{"formula": "gas-phase reaction Pt(MeCp)2 → Pt(MeCp) + MeCp", "xc": "ωB97M-V//PBE0-D3(BJ)", "remark": "not checked against measurements", "BDE at 298 K [kJ/mol]": 328.6, "Gibbs energy change on reaction at 298 K and 1 bar [kJ/mol]": 263, "Gibbs energy change on reaction at 500 K and 1 bar [kJ/mol]": 217, "Gibbs energy change on reaction at 700 K and 1 bar [kJ/mol]": 171}